VASP (PBEsol with hybrid band edges) gives WS2 (dopant: Ta, doping density: 10^20.55/cm³, growth: 1100 °C at anion share 0.7) (remark: an upper limit) a log10 of the compensating charge per cm³ of 12.
VASP (PBEsol) gives BAs grown in a hydrogen ambient (10^−2 bar, 900 °C, anion share 1) with Be at a doping level of 10^19.3 cm⁻³ and given a post-growth anneal at 900 °C (remark: an upper limit) a log10 of the compensating charge per cm³ of 12.
Our DFT code (r2SCAN) gives GaSb (dopant: Si, doping density: 10^18.1/cm³, growth: 520 °C at anion share 0) (remark: an upper limit) a log10 of the compensating charge per cm³ of 12.
HSE (33% exact exchange) defect energies in mass action predicts that GaAs, doped with 10^17.2 cm⁻³ Be, grown at 575 °C with anion share 0.5 and 10^−1 bar of hydrogen, annealed at 450 °C (remark: an upper limit) has a log10 of the compensating charge per cm³ of 12.
Our DFT code (r2SCAN) gives AlSb, doped with 10^18.7 cm⁻³ Zn, grown at 520 °C with anion share 0.5 (remark: an upper limit) a log10 of the compensating charge per cm³ of 12.
HSE (25% exact exchange in Si, 33% in Ge) defect energies with mass action gives Ga-doped Ge (10^20.28 cm⁻³) grown at 840 °C (remark: an upper limit) a log10 of the compensating charge per cm³ of 12.
VASP (PBEsol with hybrid band edges) gives CuGaO2 with 10^18 magnesium dopant atoms per cubic centimetre, synthesized at 570 °C with the anion share set to 0.5 and the copper share to 1 a log10 of the compensating charge per cm³ of 15.52.
Our DFT code (r2SCAN) gives ZnTe (dopant: P, doping density: 10^18.15/cm³, growth: 485 °C at anion share 0.42) (remark: an upper limit) a log10 of the compensating charge per cm³ of 12.